Computed values

Calculations on Cl6GaNS2 (#44) with r²SCAN+D4 yield a formation energy of -0.62 eV atom⁻¹.